First-principles data

Task: estimate the r²SCAN result for W-for-Ni substitution at the Σ5 (210)[001] STGB of fluorite NiSi2 (1.30 nm² per solute atom) (remark: not checked against measurements; the cut leaves faces that lie above the crystal's plain ones).
Answer: Rice-Wang change in work of separation per solute atom, solute at its most stable site on either fracture surface (negative if embrittling) 0.90 eV, W_sep(segregated) − W_sep(clean), solute at the lowest-energy site on either fracture surface 0.11 J m⁻² and E(solute at its most stable site on either fracture surface) − E(solute substituted in bulk NiSi2) -0.82 eV

Q: What does r²SCAN give for chromium segregated at the Mo(110)∥Si-terminated 3C-SiC(111) coincidence interface (0.84 nm² of interface per solute atom, surface cell ratio 6:5, relative rotation 19.5°, residual SiC strain 2.3% / 0.2%) (remark: this method missed its lab check; an idealized interface, with no sites tried inside the SiC)?
A: The ΔW_sep per solute atom (Rice-Wang), solute on the Mo fracture surface, negative for embrittlement is -0.17 eV and the change in work of separation per area for cleavage that leaves the solute on molybdenum is -0.03 J m⁻².

Q: What does GGA-PBEsol give for Ti occupying an Al site at the coincidence-site-lattice Σ7 (321)[-111] symmetric tilt boundary in CsCl-type NiAl (0.92 nm² per solute atom) (remark: not checked against measurements)?
A: The Rice-Wang change in work of separation per solute atom, solute at its most stable site on either fracture surface (negative if embrittling) is 0.06 eV.

Task: estimate the RPBE result for Hf at the Σ17 (530)[001] symmetrical tilt grain boundary in body-centred cubic Mo (0.87 nm² per solute atom) (remark: only its sign in r2SCAN was checked against measurements).
Answer: Rice-Wang change in work of separation per solute atom, solute at its most stable site on either fracture surface (negative if embrittling) -0.29 eV

Task: estimate the RPBE result for zirconium at the coincidence-lattice interface between the (111) face of Cu and the (0001) face of Ti (areal solute density 1/0.66 nm⁻², commensurate 4:3 surface cells, θ = 30°, ε(Ti) = -0.6%, -0.6%) (remark: the same calculation in r2SCAN missed its lab check; an idealized interface, with no sites tried inside the Ti; the conductor would break within itself first).
Answer: ΔW_sep per solute atom (Rice-Wang), solute on the Ti fracture surface, negative for embrittlement 0.72 eV

Q: What does r²SCAN give for interfacial Pd in the Rh(111)/Ti-TiN(111) coincidence interface (Ti-terminated TiN) (1.00 nm² of interface per solute atom, surface cell ratio 16:13, relative rotation 13.9°, residual TiN strain -0.4% / -0.4%) (remark: this method missed its lab check; an idealized interface, with no sites tried inside the TiN; the conductor would break within itself first)?
A: The Δ(2γ_int) per solute atom in the Rice-Wang model, solute on the TiN fracture surface (negative = embrittling) is -0.79 eV and the solute-induced change in the work of separation per unit area, with the solute left on the TiN fracture surface is -0.13 J m⁻².

Task: estimate the r²SCAN result for Ge at the (11-23)[1-100] symmetric tilt grain boundary of hcp Ru (0.83 nm² per solute atom) (remark: only its sign was checked against measurements; the host has moments that may be an artifact).
Answer: Rice-Wang change in work of separation per solute atom, solute at its most stable site on either fracture surface (negative if embrittling) -1.45 eV and W_sep(segregated) − W_sep(clean), solute at the lowest-energy site on either fracture surface -0.28 J m⁻²

Task: estimate the r2SCAN+rVV10 result for substitutional Cu on the Ni sublattice at the NiAl(110)/bilayer graphene coincidence interface (one solute atom per 1.04 nm², matched at 9:20 surface cells, rotated by 30°, graphene strained by 0.8% and -1.2%) (remark: the same calculation in r2SCAN missed its lab check; an idealized interface, with no sites tried inside the graphene).
Answer: Δ(2γ_int) per solute atom in the Rice-Wang model, solute on the NiAl fracture surface (negative = embrittling) 0.00 eV and solute-induced change in the work of separation per unit area, with the solute left on the NiAl fracture surface 0.00 J m⁻²

Q: What does r²SCAN give for Mn substituting for Sc at the Σ11 (113)[1-10] symmetric tilt grain boundary in L12 Al3Sc (one solute atom per 1.11 nm²) (remark: not checked against measurements)?
A: The Rice-Wang change in work of separation per solute atom, solute at its most stable site on either fracture surface (negative if embrittling) is -0.04 eV, the W_sep(segregated) − W_sep(clean), solute at the lowest-energy site on either fracture surface is -0.01 J m⁻² and the E(solute at its most stable site on either fracture surface) − E(solute substituted in bulk Al3Sc) is -0.69 eV.

Q: What does RPBE give for Cu replacing Sc at the coincidence interface between Al3Sc(111) and Ru(0001) (areal solute density 1/0.87 nm⁻², commensurate 3:13 surface cells, θ = 16.1°, ε(Ru) = 2.7%, 2.7%) (remark: the same calculation in r2SCAN missed its lab check; an idealized interface, with no sites tried inside the Ru; the conductor would break within itself first)?
A: The ΔW_sep per solute atom (Rice-Wang), solute on the Ru fracture surface, negative for embrittlement is 1.75 eV.

Task: estimate the GGA-PBEsol result for Cl on the Si site at the tetragonal MoSi2(110)‖bcc Ta(110) coincidence interface (areal solute density 1/1.06 nm⁻², commensurate 3:7 surface cells, θ = 24.7°, ε(Ta) = 1.4%, -3.1%) (remark: the same calculation in r2SCAN missed its lab check; an idealized interface, with no sites tried inside the Ta; the conductor would break within itself first).
Answer: ΔW_sep per solute atom (Rice-Wang), solute on the Ta fracture surface, negative for embrittlement -3.98 eV

Q: What does r²SCAN give for Ta_Al at the Σ3 (112)[1-10] STGB in CsCl-type RhAl (0.87 nm² per solute atom) (remark: not checked against measurements)?
A: The Rice-Wang change in work of separation per solute atom, solute left in its as-cleaved position (negative if embrittling) is 0.60 eV, the W_sep(segregated) − W_sep(clean), as-cleaved solute position is 0.11 J m⁻² and the solute segregation energy to the free surface of RhAl, substitutional bulk reference, no migration to another surface site after cleavage (negative favours segregation) is -0.09 eV.

Task: estimate the r²SCAN result for interfacial Cr in the Cu(111)/Ti-TiN(111) coincidence interface (Ti-terminated TiN) (0.66 nm² of interface per solute atom, surface cell ratio 4:3, relative rotation 30°, residual TiN strain -2.4% / -2.4%) (remark: this method missed its lab check; an idealized interface, with no sites tried inside the TiN; the conductor would break within itself first).
Answer: Δ(2γ_int) per solute atom in the Rice-Wang model, solute on the TiN fracture surface (negative = embrittling) 0.03 eV and solute-induced change in the work of separation per unit area, with the solute left on the TiN fracture surface 0.01 J m⁻²

Task: estimate the GGA-PBEsol result for Ge at the coincidence interface of Ru(0001) with Si-terminated 3C-SiC(111) (one solute atom per 0.76 nm², matched at 4:3 surface cells, rotated by 30°, SiC strained by 1.4% and 1.4%) (remark: the same calculation in r2SCAN missed its lab check; an idealized interface, with no sites tried inside the SiC).
Answer: ΔW_sep per solute atom (Rice-Wang), solute on the Ru fracture surface, negative for embrittlement -1.15 eV

Q: What does GGA-PBEsol give for Si-for-Al substitution at the coincidence-site-lattice interface of IrAl(110) with O-terminated α-quartz SiO2(0001) (1.27 nm² of interface per solute atom, surface cell ratio 10:6, relative rotation 0°, residual SiO2 strain 1.4% / -0.6%) (remark: the same calculation in r2SCAN missed its lab check; an idealized interface, with no sites tried inside the SiO2; the partner has distorted; the conductor would break within itself first; the fracture surfaces are metastable; the bare oxygen-rich face may have a lower form)?
A: The Δ(2γ_int) per solute atom in the Rice-Wang model, solute on the IrAl fracture surface (negative = embrittling) is -0.38 eV.

Q: What does GGA-PBEsol give for Ag segregant at the Ti-terminated Ru(0001)/TiN(111) coincidence interface (1.01 nm² of interface per solute atom, surface cell ratio 16:13, relative rotation 13.9°, residual TiN strain 0.3% / 0.3%) (remark: the same calculation in r2SCAN missed its lab check; an idealized interface, with no sites tried inside the TiN; the conductor would break within itself first)?
A: The Δ(2γ_int) per solute atom in the Rice-Wang model, solute on the TiN fracture surface (negative = embrittling) is -1.30 eV.

Task: estimate the GGA-PBEsol result for V at the Cu Σ3 (112)[1-10] symmetric tilt GB (fcc) (0.63 nm² per solute atom) (remark: only its sign in r2SCAN was checked against measurements).
Answer: Rice-Wang change in work of separation per solute atom, solute at its most stable site on either fracture surface (negative if embrittling) 0.02 eV

Task: estimate the RPBE result for Cl substituting for Si at the coincidence interface of B20 CoSi(001) with TiN(001) (0.77 nm² of interface per solute atom, surface cell ratio 4:9, relative rotation 0°, residual TiN strain -2.4% / -2.4%) (remark: the same calculation in r2SCAN missed its lab check; an idealized interface, with no sites tried inside the TiN; the interface was relaxed in a higher electronic state; the host has moments that may be an artifact).
Answer: Δ(2γ_int) per solute atom in the Rice-Wang model, solute on the CoSi fracture surface (negative = embrittling) -1.85 eV

Task: estimate the GGA-PBEsol result for P substituting for Si at the coincidence interface of tetragonal MoSi2(110) with TiN(001) (one solute atom per 1.06 nm², matched at 6:12 surface cells, rotated by 1.7°, TiN strained by 2.7% and -3.8%) (remark: the same calculation in r2SCAN missed its lab check; an idealized interface, with no sites tried inside the TiN).
Answer: Δ(2γ_int) per solute atom in the Rice-Wang model, solute on the TiN fracture surface (negative = embrittling) 2.04 eV

Q: What does GGA-PBEsol give for N-doped Σ5 (001) twist grain boundary in fcc Ir (0.74 nm² per solute atom) (remark: only its sign in r2SCAN was checked against measurements)?
A: The Rice-Wang change in work of separation per solute atom, solute left in its as-cleaved position (negative if embrittling) is -1.34 eV.

Q: What does r²SCAN give for bismuth at the coincidence-lattice interface between the (110) face of Mo and the (0001) face of Ru (areal solute density 1/1.05 nm⁻², commensurate 15:16 surface cells, θ = 24.7°, ε(Ru) = 3%, 0.9%) (remark: this method missed its lab check; an idealized interface, with no sites tried inside the Ru)?
A: The ΔW_sep per solute atom (Rice-Wang), solute on the Ru fracture surface, negative for embrittlement is -3.28 eV and the change in work of separation per area for cleavage that leaves the solute on ruthenium is -0.50 J m⁻².

Task: estimate the r²SCAN result for the Ru(0001)/β-Si3N4(0001) CSL heterointerface containing Ge (1.58 nm² of interface per solute atom, surface cell ratio 25:3, relative rotation 30°, residual Si3N4 strain 2.6% / 2.6%) (remark: this method missed its lab check; an idealized interface, with no sites tried inside the Si3N4; the fracture surfaces are metastable; includes a transfer of charge that parted faces wouldn't have).
Answer: Δ(2γ_int) per solute atom in the Rice-Wang model, solute on the Si3N4 fracture surface (negative = embrittling) 1.08 eV and solute-induced change in the work of separation per unit area, with the solute left on the Si3N4 fracture surface 0.11 J m⁻²

Task: estimate the RPBE result for Si substituting for Cu at the coincidence interface of Al-terminated θ-CuAl2(001) with Ti(0001) (areal solute density 1/1.08 nm⁻², commensurate 3:15 surface cells, θ = 15°, ε(Ti) = 0.1%, -3.6%) (remark: the same calculation in r2SCAN missed its lab check; an idealized interface, with no sites tried inside the Ti; the partner has distorted; the interface was relaxed in a higher electronic state; the conductor would break within itself first; the fracture surfaces are metastable).
Answer: ΔW_sep per solute atom (Rice-Wang), solute on the Ti fracture surface, negative for embrittlement 0.61 eV

Task: estimate the GGA-PBEsol result for Mo_Al at the Σ3 (111)[1-10] STGB in CsCl-type IrAl (0.62 nm² per solute atom) (remark: not checked against measurements; the fracture surfaces are metastable).
Answer: Rice-Wang change in work of separation per solute atom, solute left in its as-cleaved position (negative if embrittling) 1.60 eV

Task: estimate the GGA-PBEsol result for N at the Σ13 symmetric tilt grain boundary of bcc W with boundary plane (510) and tilt axis [001] (0.77 nm² per solute atom) (remark: only its sign in r2SCAN was checked against measurements).
Answer: Rice-Wang change in work of separation per solute atom, solute left in its as-cleaved position (negative if embrittling) -1.04 eV

Task: estimate the RPBE result for Ti at the Ta-terminated Cu(111)/B1-TaN(111) coincidence interface (0.72 nm² of interface per solute atom, surface cell ratio 13:9, relative rotation 13.9°, residual TaN strain -2.3% / -2.3%) (remark: the same calculation in r2SCAN missed its lab check; an idealized interface, with no sites tried inside the TaN; the partner has distorted; the conductor would break within itself first).
Answer: ΔW_sep per solute atom (Rice-Wang), solute on the Cu fracture surface, negative for embrittlement 0.25 eV

Task: estimate the GGA-PBEsol result for S substituting for Co at the coincidence interface of B20 CoSi(001) with bcc Ta(110) (one solute atom per 1.15 nm², matched at 6:15 surface cells, rotated by 1°, Ta strained by 2.7% and -3.2%) (remark: the same calculation in r2SCAN missed its lab check; an idealized interface, with no sites tried inside the Ta; a lower, rearranged form isn't counted; the interface was relaxed in a higher electronic state; a lower, rearranged form on a fracture surface isn't counted; the conductor would break within itself first).
Answer: Δ(2γ_int) per solute atom in the Rice-Wang model, solute on the CoSi fracture surface (negative = embrittling) -0.57 eV

Q: What does r²SCAN give for interstitial carbon at the coincidence interface joining Si-terminated CoSi2(111) and N-terminated WC-type TaN(0001) (0.86 nm² of interface per solute atom, surface cell ratio 7:12, relative rotation 10.9°, residual TaN strain -2.2% / -2.2%) (remark: this method missed its lab check; an idealized interface, with no sites tried inside the TaN; it's nearly two separate defects in one place; a lower structure may exist; the clean interface may be only metastable; a lower, rearranged form isn't counted; the conductor would break within itself first; the fracture surfaces are metastable)?
A: The Δ(2γ_int) per solute atom in the Rice-Wang model, solute on the CoSi2 fracture surface (negative = embrittling) is 1.35 eV and the solute-induced change in the work of separation per unit area, with the solute left on the CoSi2 fracture surface is 0.25 J m⁻².

Task: estimate the GGA-PBEsol result for Ta substituting for Al at the (112)[1-10] symmetric tilt grain boundary in θ-CuAl2 (one solute atom per 0.83 nm²) (remark: not checked against measurements; the fracture surfaces are metastable).
Answer: Rice-Wang change in work of separation per solute atom, solute left in its as-cleaved position (negative if embrittling) 2.01 eV

Task: estimate the RPBE result for Co segregant at the N-terminated Mo(110)/TiN(111) coincidence interface (0.98 nm² of interface per solute atom, surface cell ratio 14:13, relative rotation 0.8°, residual TiN strain 0.2% / -2.7%) (remark: the same calculation in r2SCAN missed its lab check; an idealized interface, with no sites tried inside the TiN; the fracture surfaces are metastable).
Answer: ΔW_sep per solute atom (Rice-Wang), solute on the Mo fracture surface, negative for embrittlement -0.67 eV

Task: estimate the r²SCAN result for In-doped Σ5 (001) twist grain boundary in fcc Rh (0.72 nm² per solute atom) (remark: only its sign was checked against measurements).
Answer: Rice-Wang change in work of separation per solute atom, solute at its most stable site on either fracture surface (negative if embrittling) -0.79 eV and W_sep(segregated) − W_sep(clean), solute at the lowest-energy site on either fracture surface -0.18 J m⁻²

Q: What does r²SCAN give for Al substitution for Si at the (114)[1-10] symmetric tilt GB in C11b-type MoSi2 (0.81 nm² per solute atom) (remark: not checked against measurements; the host has moments that may be an artifact; the fracture surfaces are metastable)?
A: The Rice-Wang change in work of separation per solute atom, solute at its most stable site on either fracture surface (negative if embrittling) is -0.02 eV, the W_sep(segregated) − W_sep(clean), solute at the lowest-energy site on either fracture surface is 0.00 J m⁻² and the E(solute at its most stable site on either fracture surface) − E(solute substituted in bulk MoSi2) is -0.06 eV.